Relaxed structures from a DFT study of N on Si's site near the interface of pseudomorphic Si0.75Ge0.25 on Si(001)

They can include metastable forms and reference structures, such as a clean host or a free molecule. Learned potentials proposed many of the starting structures, and made any amorphous part.

A periodic cell (Ge30NSi209, charge -1), relaxed in HSE06:
240
Lattice="12.174 0 0 0 12.174 0 0 0 32.9198" pbc="T T T"
Si 7.915 0.596 0.684
Si 11.565 1.853 0.691
Si 3.039 3.03 0.711
Si 6.68 4.286 0.686
Ge 10.344 5.472 0.712
Si 1.831 6.682 0.706
Si 5.469 7.925 0.704
Ge 9.12 9.132 0.711
Ge 0.631 10.305 0.689
Si 4.271 11.563 0.713
Ge 0.013 0.025 2.091
Si 3.66 1.216 2.083
Ge 7.309 2.444 2.085
Si 10.968 3.632 2.109
Si 2.403 4.851 2.063
Si 6.105 6.11 2.055
Si 9.751 7.309 2.122
Si 1.231 8.478 2.111
Si 4.857 9.74 2.09
Si 8.47 10.98 2.09
Ge 4.245 5.506 3.444
Si 7.907 6.718 3.442
Si 1.863 0.62 3.475
Si 5.466 1.805 3.469
Si 9.161 3.037 3.486
Si 0.597 4.286 3.468
Si 11.578 7.902 3.482
Si 3.038 9.146 3.471
Si 6.667 10.363 3.469
Ge 10.301 11.577 3.506
Si 7.29 8.527 4.799
Si 10.969 9.718 4.84
Si 2.466 10.986 4.835
Si 6.087 0.017 4.853
Si 9.714 1.256 4.909
Ge 1.204 2.447 4.882
Ge 4.864 3.638 4.889
Ge 8.527 4.889 4.866
Si 12.169 6.09 4.87
Si 3.607 7.332 4.85
Si 7.88 0.664 6.247
Si 1.814 6.704 6.235
Ge 5.474 7.901 6.222
Ge 9.127 9.096 6.219
Ge 0.614 10.388 6.236
Si 4.258 11.635 6.216
Si 11.525 1.847 6.289
Si 3.022 3.07 6.303
Si 6.699 4.272 6.282
Si 10.37 5.488 6.273
Si 3.651 1.246 7.637
Si 7.296 2.468 7.649
Si 2.42 4.905 7.639
Si 6.072 6.072 7.65
Si 1.199 8.519 7.599
Ge 4.877 9.807 7.621
Ge 8.531 10.995 7.636
Si 12.167 0.051 7.662
Si 10.947 3.676 7.659
Si 9.702 7.271 7.651
Si 1.827 0.658 9.009
Si 5.466 1.879 9.008
Si 9.114 3.079 9.03
Si 0.603 4.303 9.016
Si 4.249 5.472 9.011
Si 7.879 6.684 9.02
Ge 11.541 7.947 9.026
Ge 2.994 9.171 9.021
Si 6.703 10.378 9.035
Si 10.367 11.606 9.046
Ge 6.101 0.049 10.411
Si 9.714 1.251 10.382
Si 1.248 2.491 10.367
Si 4.854 3.675 10.406
Si 8.485 4.896 10.41
Si 0.016 6.109 10.411
Ge 3.649 7.299 10.435
Ge 7.282 8.536 10.444
Si 10.939 9.796 10.44
Si 2.362 11.015 10.399
Ge 11.575 1.854 11.743
Si 7.94 0.665 11.81
Si 3.031 3.085 11.782
Si 6.668 4.298 11.783
Ge 10.324 5.591 11.804
Si 1.799 6.707 11.814
Si 9.127 9.199 11.822
Si 0.591 10.38 11.798
Ge 4.202 11.597 11.804
Si 5.444 7.925 11.874
Si 7.293 2.485 13.146
Si 1.23 8.555 13.15
Si 12.153 0.023 13.158
Si 3.58 1.265 13.173
Ge 10.949 3.705 13.201
Si 2.448 4.903 13.166
Si 6.09 6.104 13.199
Si 9.738 7.439 13.246
Si 8.5 11.007 13.182
Ge 4.787 9.756 13.305
Si 1.782 0.605 14.533
Ge 5.447 1.842 14.549
Si 9.064 3.121 14.542
Si 0.643 4.327 14.538
Si 10.335 11.611 14.521
Si 4.254 5.519 14.56
Si 7.915 6.752 14.559
Si 6.71 10.381 14.588
Ge 11.615 8.093 14.655
Si 2.88 9.168 14.703
Ge 9.651 1.259 15.9
Ge 1.198 2.466 15.907
Si 4.855 3.7 15.939
Si 8.515 4.927 15.924
Si 7.411 8.583 15.941
Ge 0.07 6.135 15.977
Si 3.653 7.323 15.961
Si 5.957 12.13 15.953
Si 11.202 10.061 16.051
Si 2.032 10.992 16.053
N 0.382 10.984 16.821
Si 7.81 0.576 17.299
Si 11.523 1.835 17.285
Si 3.065 3.029 17.306
Si 6.697 4.282 17.283
Si 10.348 5.489 17.294
Si 5.535 7.945 17.274
Si 9.3 9.203 17.293
Si 4.067 11.487 17.29
Si 1.895 6.719 17.412
Si 0.045 12.001 18.291
Si 3.66 1.185 18.639
Si 7.292 2.434 18.637
Si 10.952 3.655 18.649
Si 6.101 6.101 18.646
Si 1.226 8.602 18.603
Si 8.503 10.941 18.649
Si 2.46 4.836 18.668
Si 9.8 7.327 18.659
Si 4.826 9.71 18.658
Si 1.785 0.469 19.859
Si 10.445 11.479 19.861
Si 5.483 1.797 20.002
Si 9.137 3.012 19.992
Si 0.62 4.22 20.004
Si 4.286 5.454 20.016
Si 7.948 6.692 19.987
Si 11.671 7.855 19.987
Si 3.025 9.028 20.011
Si 6.678 10.315 19.993
Si 9.81 1.142 21.271
Si 1.201 2.322 21.273
Si 8.535 4.846 21.349
Si 10.988 9.682 21.309
Si 2.451 10.897 21.314
Si 4.882 3.619 21.36
Si 0.011 6.038 21.373
Si 3.681 7.263 21.39
Si 7.31 8.496 21.36
Si 6.102 12.143 21.353
Si 7.969 0.557 22.664
Si 11.578 1.777 22.69
Si 3.027 2.973 22.664
Si 6.714 4.227 22.713
Si 10.359 5.433 22.723
Si 1.839 6.65 22.722
Si 5.504 7.868 22.737
Si 9.158 9.105 22.69
Si 0.622 10.314 22.688
Si 4.261 11.533 22.694
Si 7.345 2.385 24.043
Si 3.661 1.181 24.058
Si 10.966 3.6 24.067
Si 2.435 4.805 24.052
Si 6.112 6.045 24.089
Si 9.752 7.275 24.063
Si 1.226 8.491 24.064
Si 4.879 9.711 24.065
Si 8.544 10.922 24.062
Si 0.013 12.133 24.061
Si 1.834 0.58 25.426
Si 5.501 1.79 25.405
Si 9.145 3.001 25.433
Si 0.616 4.222 25.429
Si 4.265 5.429 25.418
Si 7.936 6.664 25.44
Si 11.574 7.886 25.429
Si 3.051 9.104 25.425
Si 6.708 10.322 25.421
Si 10.362 11.536 25.432
Si 9.75 1.184 26.803
Si 1.227 2.404 26.795
Si 4.889 3.614 26.78
Si 8.539 4.833 26.795
Si 0.008 6.057 26.788
Si 3.657 7.268 26.776
Si 7.315 8.496 26.788
Si 10.966 9.711 26.795
Si 2.444 10.931 26.79
Si 6.096 12.147 26.786
Si 3.06 3.019 28.149
Si 1.834 6.674 28.148
Si 5.482 7.885 28.14
Si 7.915 0.585 28.157
Si 11.576 1.806 28.163
Si 6.704 4.234 28.152
Si 10.358 5.449 28.157
Si 9.136 9.112 28.157
Si 0.618 10.328 28.154
Si 4.267 11.546 28.152
Si 3.66 1.2 29.521
Si 7.306 2.412 29.522
Si 10.967 3.632 29.53
Si 2.448 4.851 29.51
Si 6.086 6.064 29.511
Si 9.74 7.28 29.512
Si 1.228 8.503 29.515
Si 4.877 9.713 29.504
Si 8.525 10.939 29.523
Si 0.012 12.154 29.52
Si 1.834 0.597 30.886
Si 5.479 1.815 30.893
Si 9.129 3.026 30.884
Si 0.626 4.251 30.882
Si 4.261 5.468 30.887
Si 7.906 6.683 30.871
Si 11.568 7.895 30.866
Si 3.058 9.112 30.877
Si 6.692 10.334 30.877
Si 10.355 11.561 30.878
Si 8.497 4.856 32.231
Si 0.025 6.087 32.238
Si 7.276 8.504 32.235
Si 10.956 9.724 32.214
Si 2.479 10.949 32.234
Si 9.746 1.208 32.255
Si 1.225 2.427 32.251
Si 4.859 3.645 32.258
Si 3.653 7.294 32.259
Si 6.089 12.16 32.252

A periodic cell (Ge30NSi209, net moment 1 μB), relaxed in HSE06:
240
Lattice="12.174 0 0 0 12.174 0 0 0 32.9198" pbc="T T T"
Si 7.914 0.598 0.684
Si 11.563 1.855 0.69
Si 3.037 3.032 0.709
Si 6.679 4.288 0.686
Ge 10.344 5.473 0.713
Si 1.83 6.684 0.707
Si 5.47 7.927 0.704
Ge 9.12 9.135 0.712
Ge 0.63 10.307 0.689
Si 4.27 11.566 0.713
Ge 0.013 0.026 2.091
Si 3.66 1.216 2.083
Ge 7.31 2.444 2.085
Si 10.97 3.632 2.111
Si 2.406 4.85 2.064
Si 6.107 6.11 2.056
Si 9.752 7.309 2.124
Si 1.232 8.477 2.112
Si 4.857 9.74 2.09
Si 8.469 10.979 2.091
Ge 4.25 5.497 3.446
Si 7.911 6.71 3.444
Si 1.866 0.612 3.475
Si 5.469 1.797 3.47
Si 9.164 3.029 3.486
Si 0.603 4.276 3.47
Si 11.582 7.893 3.484
Si 3.041 9.136 3.473
Si 6.669 10.354 3.47
Ge 10.304 11.57 3.505
Si 7.293 8.515 4.802
Si 10.973 9.708 4.839
Si 2.47 10.976 4.835
Si 6.091 0.006 4.853
Si 9.719 1.246 4.91
Ge 1.213 2.435 4.885
Ge 4.87 3.627 4.893
Ge 8.533 4.879 4.869
Si 0.002 6.077 4.872
Si 3.611 7.32 4.854
Si 7.887 0.646 6.246
Si 1.822 6.681 6.24
Ge 5.479 7.88 6.227
Ge 9.133 9.079 6.218
Ge 0.621 10.37 6.236
Si 4.264 11.618 6.217
Si 11.534 1.828 6.289
Si 3.034 3.048 6.309
Si 6.708 4.253 6.286
Si 10.381 5.467 6.275
Si 3.665 1.223 7.647
Si 2.429 4.878 7.647
Si 9.713 7.25 7.646
Si 1.207 8.498 7.599
Ge 4.884 9.789 7.622
Ge 8.54 10.977 7.636
Si 0.002 0.03 7.662
Si 7.307 2.445 7.652
Si 10.958 3.652 7.663
Si 6.077 6.047 7.657
Si 1.837 0.629 9.011
Si 5.486 1.848 9.019
Si 9.129 3.042 9.033
Si 0.614 4.267 9.027
Si 4.258 5.433 9.024
Si 7.895 6.656 9.013
Ge 11.553 7.92 9.025
Ge 3.004 9.143 9.021
Si 6.713 10.357 9.033
Si 10.379 11.579 9.046
Ge 6.134 0.021 10.428
Si 9.732 1.214 10.394
Si 1.257 2.451 10.382
Si 4.859 3.629 10.425
Si 8.492 4.861 10.397
Si 0.026 6.08 10.409
Ge 3.659 7.268 10.434
Ge 7.301 8.512 10.429
Si 10.954 9.767 10.439
Si 2.375 10.986 10.399
Si 7.981 0.617 11.844
Ge 11.592 1.799 11.767
Si 3.035 3.024 11.811
Si 6.686 4.258 11.78
Ge 10.33 5.543 11.787
Si 1.81 6.67 11.816
Si 9.141 9.171 11.817
Si 0.608 10.343 11.8
Ge 4.217 11.575 11.797
Si 5.472 7.887 11.852
Si 3.578 1.194 13.22
Si 7.314 2.451 13.151
Ge 10.952 3.664 13.194
Si 2.453 4.86 13.167
Si 6.103 6.068 13.186
Si 9.725 7.388 13.213
Si 1.246 8.522 13.151
Si 8.569 10.957 13.232
Si 0.004 12.137 13.191
Ge 4.837 9.732 13.261
Ge 5.462 1.824 14.548
Si 0.649 4.258 14.531
Si 4.267 5.483 14.543
Si 1.781 0.503 14.615
Si 9.086 3.073 14.553
Si 7.92 6.713 14.553
Ge 11.599 8.016 14.607
Si 6.732 10.36 14.581
Si 10.421 11.524 14.617
Si 2.948 9.137 14.65
Ge 9.688 1.21 15.919
Ge 1.213 2.414 15.924
Si 4.864 3.685 15.934
Si 8.519 4.889 15.921
Ge 0.037 6.074 15.936
Si 3.681 7.308 15.917
Si 7.387 8.549 15.922
Si 6.009 12.129 15.941
Si 11.215 9.863 16.132
Si 2.161 10.855 16.111
Si 7.837 0.569 17.309
Si 11.571 1.716 17.306
Si 3.052 3.088 17.302
Si 6.697 4.276 17.282
Si 10.349 5.429 17.297
Si 1.848 6.812 17.302
Si 5.522 7.945 17.268
Si 9.247 9.151 17.292
N 0.601 10.359 17.281
Si 4.135 11.535 17.284
Si 1.141 8.785 18.452
Si 0.078 11.911 18.45
Si 3.648 1.231 18.638
Si 7.293 2.433 18.638
Si 10.97 3.583 18.648
Si 2.422 4.936 18.648
Si 6.089 6.106 18.635
Si 9.753 7.285 18.64
Si 4.862 9.752 18.637
Si 8.517 10.931 18.65
Si 1.797 0.542 19.912
Si 11.599 7.976 19.915
Si 2.981 9.177 19.922
Si 10.407 11.515 19.92
Si 5.474 1.828 20
Si 9.13 3.025 19.995
Si 0.608 4.263 19.986
Si 4.26 5.496 19.996
Si 7.916 6.698 19.995
Si 6.688 10.341 20.003
Si 9.782 1.182 21.304
Si 1.2 2.394 21.295
Si 4.864 3.658 21.349
Si 8.524 4.864 21.345
Si 0.016 6.127 21.3
Si 3.606 7.336 21.306
Si 10.951 9.729 21.344
Si 2.441 10.965 21.345
Si 6.093 0 21.355
Si 7.296 8.517 21.359
Si 7.944 0.593 22.684
Si 11.57 1.821 22.693
Si 3.027 3.018 22.677
Si 6.696 4.259 22.706
Si 10.36 5.503 22.677
Si 1.819 6.701 22.697
Si 5.446 7.922 22.686
Si 9.127 9.128 22.711
Si 0.608 10.348 22.699
Si 4.264 11.567 22.711
Si 7.321 2.425 24.049
Si 10.964 3.664 24.04
Si 2.424 4.856 24.041
Si 0.002 -0.001 24.065
Si 3.652 1.218 24.065
Si 6.07 6.091 24.052
Si 9.737 7.303 24.066
Si 1.213 8.524 24.066
Si 4.866 9.739 24.069
Si 8.526 10.955 24.072
Si 1.826 0.609 25.428
Si 5.488 1.821 25.415
Si 9.139 3.049 25.413
Si 0.607 4.262 25.419
Si 4.25 5.467 25.412
Si 7.903 6.696 25.418
Si 11.562 7.914 25.43
Si 3.039 9.13 25.428
Si 6.695 10.346 25.428
Si 10.351 11.568 25.432
Si 9.742 1.226 26.788
Si 1.217 2.438 26.788
Si 4.872 3.647 26.778
Si 8.515 4.867 26.781
Si 12.172 6.086 26.789
Si 3.647 7.296 26.779
Si 7.305 8.519 26.788
Si 10.957 9.74 26.795
Si 2.434 10.958 26.791
Si 6.085 12.173 26.788
Si 7.911 0.612 28.149
Si 3.048 3.044 28.147
Si 6.692 4.256 28.149
Si 10.341 5.474 28.148
Si 5.476 7.905 28.142
Si 11.568 1.832 28.156
Si 1.826 6.696 28.15
Si 9.129 9.132 28.155
Si 0.611 10.349 28.155
Si 4.259 11.566 28.155
Si 0.004 0.003 29.516
Si 3.652 1.221 29.519
Si 7.297 2.432 29.518
Si 10.954 3.655 29.523
Si 2.438 4.871 29.512
Si 6.079 6.082 29.512
Si 9.733 7.3 29.511
Si 1.222 8.523 29.516
Si 4.872 9.732 29.506
Si 8.521 10.962 29.516
Si 1.828 0.61 30.884
Si 5.473 1.827 30.891
Si 9.123 3.039 30.881
Si 0.616 4.265 30.879
Si 4.256 5.479 30.887
Si 7.902 6.695 30.872
Si 11.563 7.906 30.867
Si 3.055 9.124 30.879
Si 6.69 10.349 30.875
Si 10.351 11.574 30.875
Si 1.219 2.438 32.248
Si 8.494 4.866 32.231
Si 0.021 6.097 32.239
Si 7.274 8.515 32.233
Si 10.953 9.735 32.212
Si 2.475 10.96 32.233
Si 9.742 1.218 32.253
Si 4.856 3.654 32.258
Si 3.651 7.304 32.261
Si 6.085 12.17 32.251

A periodic cell (Ge60NSi419, charge +1), relaxed in HSE06:
480
Lattice="12.174 12.174 0 -12.174 12.174 0 0 0 32.9198" pbc="T T T"
Si -0.612 1.855 0.69
Ge -1.831 5.475 0.713
Si 1.829 6.684 0.707
Si -6.704 7.928 0.704
Si 5.468 7.926 0.704
Ge -3.053 9.135 0.712
Ge 9.12 9.134 0.712
Ge 0.63 10.307 0.689
Si -7.904 11.566 0.714
Si 4.269 11.565 0.713
Si -4.259 12.773 0.685
Si 7.913 12.771 0.684
Si -0.61 14.028 0.691
Si -9.138 15.207 0.71
Si 3.038 15.204 0.709
Si -5.495 16.462 0.687
Si 6.679 16.462 0.686
Ge -1.829 17.646 0.713
Si 1.831 18.857 0.707
Ge 0.63 22.481 0.689
Ge 0.013 0.026 2.087
Si -1.205 3.633 2.107
Si 2.404 4.851 2.062
Si -6.067 6.11 2.053
Si 6.106 6.11 2.054
Si -2.422 7.31 2.121
Si 1.231 8.477 2.111
Si -7.316 9.74 2.088
Si 4.856 9.738 2.087
Si -3.704 10.98 2.088
Si 8.469 10.978 2.088
Ge 0.013 12.199 2.089
Si -8.514 13.39 2.08
Si 3.66 13.389 2.08
Ge -4.864 14.618 2.083
Ge 7.309 14.618 2.082
Si -1.204 15.804 2.109
Si 2.406 17.022 2.06
Si -2.422 19.482 2.121
Si 1.232 20.651 2.108
Ge 4.249 5.497 3.442
Si -4.263 6.711 3.439
Ge 4.249 17.67 3.44
Si -4.263 18.883 3.44
Si -3.01 3.03 3.48
Si 0.6 4.278 3.465
Si -0.593 7.893 3.481
Si -9.134 9.137 3.467
Si 3.041 9.135 3.47
Si -5.504 10.356 3.465
Si 6.668 10.351 3.466
Ge -1.87 11.569 3.502
Ge 10.305 11.569 3.499
Si -10.309 12.786 3.469
Si 1.867 12.784 3.472
Si -6.705 13.971 3.465
Si 5.469 13.969 3.465
Si -3.01 15.202 3.482
Si 0.605 16.447 3.465
Si -0.591 20.066 3.478
Si 3.611 7.319 4.849
Si -4.88 8.518 4.792
Si 7.293 8.513 4.796
Si -1.201 9.708 4.834
Si -9.706 10.976 4.827
Si 2.47 10.975 4.83
Si -6.084 12.181 4.847
Si 6.089 12.176 4.844
Si 3.609 19.494 4.843
Si -1.2 21.881 4.831
Ge 1.21 2.436 4.875
Ge -3.641 4.879 4.86
Si 0.001 6.078 4.867
Si -2.455 13.419 4.904
Si 9.72 13.419 4.899
Ge 1.213 14.607 4.88
Ge -7.304 15.801 4.885
Ge 4.869 15.799 4.884
Ge -3.642 17.052 4.861
Si 0.005 18.25 4.861
Si 1.822 6.682 6.234
Ge -6.695 7.884 6.21
Ge 5.48 7.878 6.221
Ge -3.042 9.08 6.211
Ge 0.621 10.369 6.229
Si -7.913 11.619 6.207
Si 4.265 11.616 6.21
Si -4.288 12.821 6.24
Si 7.887 12.815 6.229
Si 1.822 18.854 6.23
Ge -3.039 21.251 6.208
Ge 0.621 22.543 6.227
Si -0.641 1.827 6.279
Si 3.03 3.05 6.294
Si -1.795 5.467 6.268
Si -0.64 14 6.282
Si 3.035 15.22 6.301
Si -5.466 16.426 6.277
Si 6.708 16.426 6.274
Si -1.789 17.638 6.26
Si 2.429 4.877 7.635
Si -2.462 7.251 7.637
Si 1.207 8.498 7.59
Ge -7.293 9.788 7.606
Ge 4.886 9.787 7.613
Ge -3.637 10.976 7.626
Ge 8.543 10.976 7.62
Si -8.517 13.4 7.629
Si 3.666 13.394 7.638
Si -4.869 14.621 7.643
Si 7.306 14.612 7.63
Si 2.428 17.053 7.635
Si -6.096 18.218 7.649
Si 6.078 18.227 7.634
Si -2.453 19.419 7.628
Si 1.207 20.671 7.587
Si 0 0.03 7.65
Si -1.215 3.65 7.652
Si 0.001 12.202 7.653
Si -1.217 15.826 7.651
Si 0.616 4.267 9.013
Si 4.257 5.429 9.014
Si -4.285 6.655 8.998
Ge -0.622 7.918 9.013
Ge 3.006 9.143 9.011
Si -5.469 10.355 9.017
Si 6.719 10.356 9.018
Si -1.798 11.577 9.036
Si 10.379 11.577 9.034
Si -10.34 12.806 8.998
Si 1.836 12.802 9
Si -6.701 14.029 8.998
Si 5.492 14.02 9.004
Si -3.044 15.217 9.022
Si 9.125 15.204 9.008
Si 0.612 16.44 9.013
Si 4.262 17.616 8.999
Si -4.267 18.821 8.993
Ge -0.62 20.09 9.012
Ge 3.003 21.317 9.008
Si 1.259 2.453 10.371
Si -3.692 4.844 10.362
Si 0.029 6.078 10.393
Ge 3.662 7.267 10.419
Ge -4.885 8.511 10.412
Ge 7.323 8.504 10.396
Si -1.225 9.764 10.426
Si -9.802 10.986 10.381
Si 2.378 10.985 10.387
Ge -6.062 12.201 10.395
Ge 6.144 12.193 10.413
Si -2.445 13.387 10.378
Si 9.734 13.385 10.381
Si 1.253 14.626 10.366
Si -7.317 15.801 10.419
Si 4.868 15.816 10.391
Si -3.68 17.034 10.389
Si 0.024 18.251 10.397
Ge 3.656 19.442 10.42
Si -1.218 21.939 10.421
Ge -1.856 5.514 11.739
Ge -0.581 1.803 11.752
Si 1.812 6.671 11.804
Si -6.712 7.884 11.845
Si 5.503 7.873 11.807
Si -3.045 9.163 11.793
Si 9.149 9.169 11.802
Si 0.607 10.341 11.784
Ge -7.965 11.575 11.78
Ge 4.227 11.578 11.775
Si -4.225 12.802 11.8
Si 7.989 12.791 11.838
Ge -0.585 13.969 11.754
Si -9.143 15.197 11.809
Si 3.045 15.225 11.765
Si -5.487 16.431 11.772
Si 6.686 16.431 11.761
Ge -1.841 17.714 11.783
Si 1.807 18.84 11.801
Si 0.608 22.516 11.781
Si -2.477 7.34 13.15
Si 1.247 8.523 13.136
Si -4.861 14.623 13.139
Si 7.322 14.63 13.137
Si 1.238 20.695 13.128
Ge -1.216 3.666 13.18
Si 2.457 4.865 13.161
Ge 4.893 9.713 13.196
Si -3.658 10.971 13.167
Si 8.585 10.95 13.222
Si 0.003 12.133 13.176
Si -8.59 13.362 13.214
Si 3.607 13.414 13.156
Ge -1.226 15.83 13.188
Si 2.445 17.033 13.154
Si -6.068 18.242 13.173
Si 6.094 18.234 13.171
Si -2.453 19.563 13.204
Si 0.012 24.312 13.168
Ge -7.351 9.737 13.25
Si -3.081 3.082 14.539
Si 0.652 4.265 14.524
Si 4.274 5.483 14.538
Si -4.267 6.7 14.536
Ge -0.617 7.944 14.518
Si -1.833 11.551 14.528
Si 1.823 12.747 14.527
Ge -6.709 13.997 14.541
Ge 5.472 14.008 14.534
Si 0.645 16.424 14.524
Si 4.259 17.647 14.529
Si -4.256 18.887 14.546
Si 3.029 9.108 14.563
Si -5.458 10.354 14.568
Si 6.748 10.364 14.568
Si 10.439 11.546 14.607
Si -10.403 12.686 14.606
Si -3.093 15.244 14.55
Ge -0.567 20.18 14.595
Si 2.932 21.289 14.637
Ge 1.233 2.426 15.918
Si -3.656 4.887 15.915
Ge 0.037 6.074 15.937
Si 3.696 7.308 15.915
Si -4.863 8.518 15.91
Si 7.394 8.554 15.912
Si -1.231 9.768 15.931
Si 2.431 10.944 15.908
Si -6.169 12.124 15.929
Si 6.084 12.157 15.93
Ge -2.497 13.38 15.919
Ge 9.713 13.403 15.91
Ge 1.213 14.589 15.927
Si -7.301 15.856 15.929
Si 4.864 15.86 15.928
Si -3.663 17.064 15.915
Ge 0.016 18.237 15.929
Si 3.656 19.464 15.907
Si -10.011 10.851 16.111
Si -0.959 22.033 16.128
Si -0.581 1.722 17.287
Si -1.822 5.413 17.294
Si 1.89 6.708 17.31
Si -6.695 7.918 17.266
Si 5.535 7.946 17.271
Si -3.04 9.105 17.283
Si 0.606 10.358 17.279
Si -8.027 11.519 17.302
Si 4.244 11.578 17.275
Si -4.35 12.741 17.312
Si 7.88 12.77 17.308
Si -0.644 13.995 17.317
Si -9.095 15.225 17.304
Si 3.049 15.278 17.301
Si -5.477 16.45 17.285
Si 6.696 16.45 17.279
Si -1.852 17.642 17.299
Si 1.824 18.981 17.282
Si -2.938 21.343 17.31
N 0.604 22.532 17.286
Si 1.132 20.968 18.452
Si 0.087 24.082 18.456
Si -6.088 6.098 18.639
Si 6.091 6.104 18.64
Si -2.421 7.268 18.64
Si 1.226 8.531 18.643
Si -7.303 9.735 18.642
Si 4.867 9.752 18.636
Si -8.507 13.386 18.647
Si 3.647 13.422 18.639
Si -4.882 14.609 18.643
Si 7.296 14.616 18.642
Si -2.44 19.48 18.648
Si -1.198 3.573 18.659
Si 2.451 4.868 18.66
Si -3.662 10.93 18.65
Si 8.509 10.949 18.657
Si -0.006 12.172 18.654
Si -1.233 15.828 18.661
Si 2.415 17.122 18.658
Si -9.187 9.194 19.931
Si 10.401 11.503 19.93
Si -10.354 12.704 19.926
Si -0.598 20.168 19.926
Si 0.613 4.248 19.999
Si 4.272 5.485 20.012
Si -4.258 6.692 20
Si -0.602 7.902 19.995
Si 3.047 9.139 20.004
Si -5.482 10.339 20.012
Si 6.684 10.345 20.012
Si -1.834 11.556 20.005
Si 1.825 12.796 20
Si -6.69 13.997 20.015
Si 5.473 14.009 20.005
Si -3.056 15.211 20.011
Si 9.13 15.201 20.002
Si 0.603 16.454 19.999
Si 4.259 17.67 20.002
Si -4.267 18.878 20.01
Si 1.195 2.384 21.306
Si 9.786 13.361 21.31
Si 0.022 18.316 21.309
Si 3.601 19.508 21.31
Si -3.65 4.862 21.357
Si 0.001 6.077 21.359
Si 3.65 7.31 21.365
Si -4.873 8.514 21.364
Si 7.295 8.523 21.372
Si -1.22 9.728 21.359
Si -9.732 10.962 21.37
Si 2.438 10.968 21.36
Si -6.08 12.171 21.369
Si 6.088 12.179 21.36
Si -2.438 13.385 21.365
Si 1.216 14.623 21.358
Si -7.302 15.826 21.364
Si 4.864 15.836 21.361
Si -3.657 17.047 21.36
Si -1.224 21.91 21.369
Si -0.605 1.814 22.709
Si -1.827 5.475 22.718
Si 1.824 6.691 22.719
Si -6.729 7.927 22.688
Si 5.472 7.913 22.731
Si -3.046 9.126 22.723
Si 9.123 9.13 22.728
Si 0.608 10.349 22.715
Si -7.906 11.568 22.727
Si 4.263 11.571 22.723
Si -4.257 12.779 22.73
Si 7.943 12.763 22.687
Si -0.609 14.007 22.716
Si -9.145 15.186 22.685
Si 3.041 15.224 22.721
Si -5.478 16.434 22.728
Si 6.695 16.434 22.715
Si -1.815 17.687 22.684
Si 1.82 18.884 22.712
Si 0.608 22.523 22.72
Si 0 -0.002 24.082
Si -1.217 3.645 24.071
Si 2.424 4.847 24.058
Si 6.083 6.084 24.085
Si -2.438 7.3 24.08
Si 1.214 8.521 24.078
Si -7.306 9.738 24.08
Si 4.867 9.743 24.084
Si -3.65 10.953 24.087
Si 8.523 10.957 24.084
Si 0 12.178 24.077
Si -8.524 13.392 24.08
Si 3.652 13.396 24.079
Si -4.867 14.608 24.084
Si 7.322 14.597 24.055
Si -1.21 15.85 24.057
Si 2.431 17.053 24.073
Si 6.068 18.269 24.057
Si -2.435 19.479 24.08
Si 1.214 20.701 24.084
Si 0.606 4.256 25.435
Si 4.25 5.463 25.428
Si -4.275 6.698 25.427
Si -0.612 7.913 25.441
Si -9.132 9.133 25.442
Si 3.039 9.131 25.439
Si -5.479 10.345 25.442
Si 6.694 10.348 25.442
Si -1.823 11.569 25.443
Si 10.348 11.566 25.446
Si -10.349 12.784 25.442
Si 1.826 12.786 25.439
Si -6.696 14 25.44
Si 5.491 13.995 25.425
Si -3.035 15.23 25.429
Si 9.131 15.212 25.433
Si 0.607 16.443 25.436
Si 4.258 17.655 25.433
Si -4.261 18.867 25.442
Si -0.612 20.089 25.444
Si 1.216 2.436 26.803
Si -3.662 4.867 26.788
Si -0.003 6.084 26.798
Si 3.645 7.296 26.789
Si -4.87 8.519 26.8
Si 7.306 8.52 26.8
Si -1.217 9.74 26.803
Si -9.739 10.959 26.803
Si 2.433 10.959 26.799
Si -6.091 12.173 26.8
Si 6.085 12.174 26.8
Si -2.43 13.401 26.797
Si 9.738 13.393 26.806
Si 1.217 14.615 26.797
Si -7.307 15.823 26.8
Si 4.875 15.823 26.786
Si -3.654 17.041 26.803
Si -0.002 18.263 26.804
Si 3.651 19.479 26.797
Si -1.218 21.914 26.806
Si 5.474 7.904 28.15
Si -0.609 1.83 28.167
Si 3.044 3.044 28.164
Si -1.835 5.474 28.154
Si 1.824 6.695 28.159
Si -6.696 7.909 28.157
Si -3.045 9.133 28.162
Si 9.128 9.132 28.166
Si 0.61 10.349 28.162
Si -7.915 11.567 28.166
Si 4.258 11.566 28.162
Si -4.262 12.787 28.156
Si 7.908 12.782 28.163
Si -0.605 14.007 28.164
Si 3.05 15.219 28.153
Si -5.483 16.431 28.163
Si 6.691 16.431 28.158
Si -1.829 17.649 28.164
Si 1.828 18.872 28.162
Si 0.61 22.523 28.164
Si 0.004 0.002 29.524
Si -1.222 3.655 29.529
Si 2.435 4.873 29.522
Si 6.077 6.083 29.52
Si -2.441 7.3 29.516
Si 1.221 8.523 29.521
Si -7.301 9.735 29.517
Si 4.87 9.731 29.511
Si -3.653 10.963 29.521
Si 8.519 10.96 29.527
Si 0.005 12.177 29.521
Si -8.523 13.395 29.529
Si 3.652 13.396 29.524
Si -4.876 14.605 29.526
Si 7.297 14.606 29.525
Si -1.217 15.828 29.532
Si 2.44 17.045 29.518
Si 6.079 18.256 29.519
Si -2.441 19.475 29.521
Si 1.222 20.698 29.524
Si 0.613 4.266 30.885
Si 4.255 5.48 30.893
Si -4.272 6.696 30.876
Si -0.611 7.907 30.87
Si -9.119 9.125 30.885
Si 3.054 9.124 30.882
Si 6.688 10.347 30.881
Si -5.482 10.351 30.881
Si -1.823 11.574 30.879
Si 10.35 11.573 30.882
Si -10.347 12.784 30.891
Si 1.828 12.784 30.888
Si -6.7 14.002 30.898
Si 5.473 14.001 30.895
Si -3.05 15.213 30.887
Si 9.122 15.213 30.887
Si 0.619 16.438 30.885
Si 4.257 17.653 30.892
Si -4.273 18.869 30.878
Si -0.61 20.081 30.873
Si -3.681 4.867 32.233
Si 0.019 6.098 32.241
Si -4.899 8.516 32.236
Si 7.273 8.514 32.237
Si -1.221 9.735 32.214
Si -9.699 10.961 32.237
Si 2.475 10.96 32.234
Si -3.68 17.039 32.234
Si 0.021 18.27 32.241
Si -1.221 21.908 32.216
Si 1.218 2.439 32.251
Si 3.649 7.304 32.263
Si -6.088 12.171 32.255
Si 6.084 12.17 32.253
Si -2.431 13.392 32.255
Si 9.741 13.392 32.256
Si 1.22 14.611 32.251
Si -7.319 15.828 32.261
Si 4.856 15.827 32.26
Si 3.651 19.478 32.263
